Simulation summary

MgCd2Hg3S6 (space group Cm) / SCAN (remark: doubtful: it includes the strain energy of another functional's geometry) / enthalpy of mixing ΔH_mix from the R3m end members CdHgS2 and MgHgS2: -0.253 meV/atom